DFT results

r²SCAN+rVV10 run on rutile GeO2, stress-free, space group P42/mnm (remark: not checked against measurements) finished: average distance from Ge to its bonded neighbors = 1.887 Å, shortest Ge–ligand distance = 1.879 Å, Ge effective coordination number = 6, maximum Ge displacement from the ideal position = 0.00 Å, maximum O displacement from the ideal position = 0.00 Å
r²SCAN+rVV10 run on brookite (TiO₂)_8 containing 2 substitutional Ge at Ti positions, one quasi-random cell, stress-free, space group Pc (remark: not checked against measurements; the brookite cell's phonons weren't tested) finished: average distance from Ge to its bonded neighbors = 1.893 Å, Ge effective coordination number = 6, average distance from Ti to its bonded neighbors = 1.942 Å, Ti effective coordination number = 5.8
r²SCAN+rVV10 run on Ge-doped anatase TiO₂ (3 Ge replacing Ti per 8 f.u.), one quasirandom arrangement, vanishing stress tensor, sp. gr. P2 (remark: not checked against measurements) finished: average distance from Ge to its bonded neighbors = 1.893 Å, Ge effective coordination number = 6, average distance from Ti to its bonded neighbors = 1.943 Å, Ti effective coordination number = 6